Within r2SCAN, SiC2 (P42/mmc) is found to have a V/N of 11.4 Å³/atom.